The band of the Si-O stretch of OH bonded to Si (the higher in wavenumber of 2 such; one mode per cell) at the reacting site after the step O-H* + O-Hf(OH)3* → (O)2Hf(OH)2* + H2O (earlier: HfCl4 binds at O-H and loses Cl as HCl, then H2O replaces the grafted group's Cl with OH, releasing HCl (three times)) on amorphous SiO2 with 4.1 OH per nm² (1.5 nm² cell) was studied in rev-vdW-DF2 (remark: one small patch, and a learned potential made the glass; the product may have lower forms), where its average length of the stretching bonds equals 1.602 Å.